According to GFN1-xTB (tight binding), ordered Ge0.25Si0.75 [#160] has a computed largest energy gap near the Fermi level of 0.414 eV and a computed gap between the highest occupied and lowest unoccupied levels of 0.414 eV.